KInCr2O8 in R-3 by r2SCAN => nearest neighbours (Cr–O) 1.60 Å, nearest neighbours (In–O) 2.15 Å, nearest neighbours (K–O) 3.01 Å
La3Ni3Ga in #63 by r2SCAN => nearest neighbours (Ni–Ga) 2.48 Å, nearest neighbours (Ni–Ni) 2.60 Å, nearest neighbours (La–Ni) 2.88 Å